PBEsol+D3(BJ) run on trigonal CsLiSnCl6 (P312) finished: electron effective mass = 1.01 mₑ
LDA run on Cd4ZnS3Se2 (Imm2) finished: electron effective mass = 0.09 mₑ
BEEF-vdW run on tetragonal BaYSe2F (P4/mmm) finished: electron effective mass = 0.37 mₑ
BEEF-vdW run on rhombohedral BeCd2ZnTe4 (R3m) finished: electron effective mass = 0.09 mₑ